## InGaZnO₄ in the amorphous phase, O atom (bonded to 2 In, 1 Ga and 1 Zn at 1.81 to 2.30 Å), pristine structure from quench run 8
r²SCAN with semicore states results
remark: such values missed their lab check; a learned potential made the glass; the sign means little, as η is near 1
¹⁷O quadrupole coupling C_Q (eQV_zz/h): -3.16 MHz